Compound & Case & Theory & Remark & ΔE$_{ads}$ (negative means binding) [eV] \\
\hline
octafluorocyclobutane adsorbed on bare bixbyite Y2O3(111) & adsorbed as the whole molecule, 0.52 per square nanometre & rev-vdW-DF2//r²SCAN+rVV10 & not checked against measurements & -0.49 \\